amorphous oxide with a metal composition of In:Ga:Zn = 1:3:6, O atom (bonded to 1 In, 1 Ga and 1 Zn; 2.39 Å from the defect) at interstitial H (charge +1; as a hydroxyl; nearest metals Zn at 2.2 Å, Zn at 2.4 Å, Ga at 2.4 Å, In at 2.7 Å and Zn at 2.8 Å) by HSE06 on r²SCAN geometries (remark: such values missed their lab check; a learned potential made the glass) => ¹⁷O quadrupole coupling C_Q (eQV_zz/h) 5.00 MHz
aqueous [Co(C6H12NO4)(H2O)2]⁺, distorted octahedral, quartet, ligand bound by 2 alcohol OH, 1 amine N and 1 carboxyl O, protonated at coordinated alcohol O ×2; ligand, in any protonation state: bicinate by ωB97M-V/SMD//B3LYP-D4 with no outer waters => Wiberg bond index between Co and the carboxyl O of the ligand 0.22, lowest Wiberg bond order from Co to the ligand's alcohol OH 0.14, highest Wiberg bond order from Co to the ligand's alcohol OH 0.15, ligand amine N–Co Wiberg bond order 0.18, WBI_min(Co–OH2) 0.13, largest Co–O(water) Wiberg bond index 0.16